Calculated properties

With vdW-DF2, we obtain for BaO3Sn [R-3, #148] (at 10 GPa) a hole eff. mass (directional harmonic avg.) of 2.125 m_0.

With PBEsol, we obtain for KSbTe2 [R3m, #160] a hole eff. mass (directional harmonic avg.) of 0.788 m_0, a Voigt–Reuss–Hill shear modulus of 15.18 GPa, an E_Hill of 38.67 GPa, a stiffness matrix element C11 of 49.11 GPa and a stiffness matrix element C12 of 18.82 GPa.

Calculations on BiF4 [P1] with rev-vdW-DF2 (remark: doubtful: it relaxed to a cell whose proportions differ from the given one's by over 8%) yield a hole eff. mass (directional harmonic avg.) of 1.227 m_0.

Calculations on C19Cr2Fe3O19Sb2 [P-1, #2] with rVV10 (remark: doubtful: the cell isn't fully relaxed) yield a hole eff. mass (directional harmonic avg.) of 4.081 m_0.

With GLLB-SC, we obtain for InAlN2 [Pca21] (on the lattice of GaAlN2) a hole eff. mass (directional harmonic avg.) of 0.821 m_0.

Calculations on Ag2O3 [Fdd2, #43] with PBEsol yield a hole eff. mass (directional harmonic avg.) of 2.783 m_0.

With PBEsol, we obtain for Bi2O6Pb [P-31m, #162] a hole eff. mass (directional harmonic avg.) of 0.575 m_0, a Voigt–Reuss–Hill shear modulus of 35.74 GPa, an E_Hill of 93.90 GPa, a stiffness matrix element C11 of 176.3 GPa and a stiffness matrix element C12 of 97.02 GPa.

With rVV10, we obtain for C6H6BIO2 [P-1, #2] (remark: doubtful) a hole eff. mass (directional harmonic avg.) of 3.533 m_0.